Calculated properties

compound & case & method & remark & result \\
\hline
fragmentation of surface-bound CH$_{2}$C(C)CH$_{2}$ into surface-bound CH$_{2}$CC and CH$_{2}$ on the (001) face of beta-Mo$_{2}$N terminated by molybdenum and nitrogen & - & RPBE//rev-vdW-DF2 & not checked against measurements; the program warned about an electronic state & reaction energy (each species adsorbed separately) 0.46 eV \\
amorphous Al2O3 & reaction Al-O + HF → Al-F + H-O of one molecule with one Al-O bond, mean over 3 typical bonds & rev-vdW-DF2 on r2SCAN+rVV10 geometries & the same calculation in r2SCAN+rVV10 missed its lab check on reaction energies; a learned potential made the glass; the search is unsure in glasses with a metal; many such bonds gave no path; at some sites the attacked bond doesn't fully break & reaction energy (from the free gas and the empty glass, negative if favourable) 0.12 eV \\
amorphous HfO$_{2}$ with 6.7×10¹⁴ OH/cm² & reaction MoF6 → MoF5* + F* (with one of the surface's O pulled off it and onto the Mo in the product's settled form), 1.19 nm² of surface per supercell & HSE06-D3(BJ)//r2SCAN+rVV10 & not checked against measurements; one patch of a glass that a learned potential made; other bonds change too & reaction energy (from the separated reactants to the adsorbed products, with the surface annealed) -3.33 eV \\
bare tungsten(110) & reaction [C5H14NSi]* + HfI4 → I* + [C5H14NSi]HfI3* at a full inhibitor layer of (dimethylamino)trimethylsilane (bound by SiMe3(NMe2) → SiC5H14N* + ½ H2; 2.0 per nm²), 1.48 nm² of surface per supercell & rev-vdW-DF2//r2SCAN+rVV10 & not checked against measurements & reaction energy (from the separated reactants to the adsorbed products) -0.29 eV \\
amorphous SiO$_{2}$ with 4.1×10¹⁴ OH/cm² & reaction O-H* + Hf(NEtMe)4 → O-Hf(NEtMe)3* + HNEtMe (Hf(NEtMe)4 = tetrakis(ethylmethylamido)hafnium) at a full inhibitor layer of bis(dimethylamino)dimethylsilane (bound by SiMe2(NMe2)2 + H* → SiC4H12N* + C2H7N; 2.1 per nm²), 1.45 nm² of surface per supercell & optB88-vdW//r2SCAN+rVV10 & not checked against measurements; one patch of a glass that a learned potential made; the slab has a lower form & reaction energy (from the separated reactants to the adsorbed products) -1.19 eV; reaction energy (from the separated reactants to the separated products) -1.03 eV \\
CH$_{3}$NH* → CH$_{2}$NH* + H* on Co(0001) & - & optB88-vdW//rev-vdW-DF2 & not checked against measurements & reaction energy (each species adsorbed separately) 0.00 eV \\
MoCl$_{3}$* → MoCl$_{2}$* + Cl* on Mo(111) & - & optB88-vdW//rev-vdW-DF2 & this method puts whole depositions too far uphill & reaction energy (each species adsorbed separately) -0.18 eV \\
clean (100) surface of TiN & reaction MoO2Cl2 → MoO2Cl* + Cl* at a full inhibitor layer of ethanethiol (bound by EtSH → C2H5S* + ½ H2; 5.0 per nm²), 1.78 nm² of surface per supercell & optB88-vdW//r2SCAN+rVV10 & not checked against measurements; other bonds change too & reaction energy (from the separated reactants to the adsorbed products) -1.76 eV \\
reaction Ir(CH$_{2}$CHCH$_{2}$)$_{2}$(CH$_{2}$CHCH)* → Ir(CH$_{2}$CHCH$_{2}$)$_{2}$* + CH$_{2}$CHCH* on Si-terminated IrSi(011) (axes b < a < c) & - & r2SCAN+rVV10//rev-vdW-DF2 & this method puts whole depositions too far uphill & reaction energy (each species adsorbed separately) -0.76 eV \\
dissociation of adsorbed HCO into CO* and H* on Al-terminated θ-CuAl$_{2}$(001) & - & rev-vdW-DF2 & not checked against measurements & reaction energy (each species adsorbed separately) 1.28 eV \\
Al(C$_{2}$H$_{5}$)I$_{2}$(ads) → AlI$_{2}$(ads) + C$_{2}$H$_{5}$(ads) on mixed-terminated (Al/Sc) Al$_{3}$Sc(111) & - & rev-vdW-DF2 & this method puts whole depositions too far uphill & reaction energy (each species adsorbed separately) 0.46 eV \\
phosphosilicate glass with one P to eight Si (modelled as Si32P4O74) & reaction P-O + H2O → P-OH + H-O of one molecule with one P-O bond, lowest found in a search over such bonds & r2SCAN+rVV10 & this method missed its lab check on reaction energies; the glass is a bond-switching model & reaction energy (from the free gas and the empty glass, negative if favourable) -0.83 eV \\
reaction MoF* + H* → Mo* + HF* on Mo/Si-terminated tetragonal MoSi2(110) & - & r2SCAN+rVV10//rev-vdW-DF2 & this method puts whole depositions too far uphill & reaction energy (each species adsorbed separately) 1.77 eV \\
the reaction SiFI3* → SiFI2* + I* on Si-terminated CoSi2(111) & - & optB88-vdW//rev-vdW-DF2 & not checked against measurements & reaction energy (each species adsorbed separately) -1.18 eV \\
bond-breaking step that turns adsorbed CHCCCHCHC into adsorbed CCHCHCCC plus hydrogen adatom on Al/Ir-terminated IrAl(110) & - & rev-vdW-DF2 & not checked against measurements & reaction energy (each species adsorbed separately) -0.11 eV \\
CH$_{3}$C(O)$_{2}$CHC(CH$_{3}$)O* → CH$_{3}$C(O)$_{2}$CHC(CH$_{2}$)O* + H* on Ru(10$\bar{1}$1) & - & RPBE//rev-vdW-DF2 & not checked against measurements & reaction energy (each species adsorbed separately) -0.44 eV \\
dissociation of adsorbed N(CH$_{3}$)$_{2}$ into CH$_{3}$NCH$_{2}$* and H* on Al-terminated RuAl(100) & - & rev-vdW-DF2 & not checked against measurements & reaction energy (each species adsorbed separately) 0.45 eV \\
the reaction CCHCHCHC* → CCHCHCC* + H* on Ir(211) & - & r2SCAN+rVV10//rev-vdW-DF2 & not checked against measurements & reaction energy (each species adsorbed separately) -0.20 eV \\
Si(100)-(2×1) with each dimer carrying OH on one atom and H on the other, OH always on the same side of the row & reaction O-H* + O-Hf(NEtMe)3* → (O)2Hf(NEtMe)2* + HNEtMe (later ligand exchange; following O-H* + Hf(NEtMe)4 → O-Hf(NEtMe)3* + HNEtMe; the grafted Hf is bonded to one O of the surface), slab model with a 1.18 nm² lateral cell & rev-vdW-DF2//r2SCAN+rVV10 & not checked against measurements; may be largely strain & reaction energy (to the separated products) -0.04 eV; reaction energy (to the adsorbed products, before desorption) -0.91 eV; desorption energy of the gaseous product 0.87 eV \\
the reaction SiCl4* → SiCl3* + Cl* on Ni/Si-terminated NiSi(010) (axes b < a < c) & - & RPBE//rev-vdW-DF2 & not checked against measurements & reaction energy (each species adsorbed separately) -0.81 eV \\
CH$_{3}$CH$_{2}$OH* → CH$_{2}$CH$_{2}$OH* + H* on Cu(111) & - & r2SCAN+rVV10//rev-vdW-DF2 & not checked against measurements & reaction energy (each species adsorbed separately) 0.62 eV \\
a-Si$_{3}$N$_{4}$ with an areal density of 4.3 per nm² for NH$_{2}$ and 4.3 per nm² for NH & reaction N-[C2H6ClSi]* + Hf(NMe2)4 → N-Hf(NMe2)3* + [C2H6ClSi]NMe2 (Hf(NMe2)4 = tetrakis(dimethylamido)hafnium) at a full inhibitor layer of dichlorodimethylsilane (bound by SiMe2Cl2 + H* → SiC2H6Cl* + HCl; 2.6 per nm²), less one molecule per cell,, 1.16 nm² of surface per supercell & r2SCAN+rVV10 & not checked against measurements; its edge-sharing tetrahedra may be unusually reactive; one patch of a glass that a learned potential made; the slab has a lower form & reaction energy (from the separated reactants to the adsorbed products) 1.56 eV; reaction energy (from the separated reactants to the separated products) -0.14 eV \\
model native oxide of Cu: Cu$_{2}$O(100), bridging OH coverage 5.6 per nm² & reaction HfCp2Cl2 → Hf(C5H5)2Cl* + Cl* (HfCp2Cl2 = dichlorobis(cyclopentadienyl)hafnium), 1.43 nm² of surface per supercell & optB88-vdW//r2SCAN+rVV10 & not checked against measurements & reaction energy (from the separated reactants to the adsorbed products, with the surface annealed) -1.18 eV \\
the reaction Al(CH3CH(CH2)CH3)Cl2* → AlCl2* + CH3CH(CH2)CH3* on Al-terminated Al3Ti(110) & - & optB88-vdW//rev-vdW-DF2 & this method puts whole depositions too far uphill & reaction energy (each species adsorbed separately) 0.37 eV \\